Simulation summary

## Cd3HgS4 (space group P-4m2, tetragonal)
MS1 results
theoretical largest energy gap near the Fermi level: 1.007 eV
theoretical energy gap between occupied and unoccupied states: 1.007 eV

## PtNiCu2 (space group I4/mmm, tetragonal), rhodium substitutional on nickel (RhNi), 1 in every 8 substituted
r2SCAN+rVV10 results
DOS near EF (about ±0.4 eV): 1.119 states/eV per atom
spin polarization near the Fermi level: -29.50 %
net spin magnetisation per cell: 3.843 μ_B
highest spin magnetic moment among all atomic sites: 0.451 μ_B

## Ca2Pt3CuGa4 (space group P-4m2, tetragonal)
DFT (r2SCAN) results
unit cell dimension a: 4.248 Å
unit-cell parameter c: 10.29 Å

## Ga4Te2SeS (space group Pm, monoclinic)
DFT (LDA) results
E_form: -0.44 eV atom⁻¹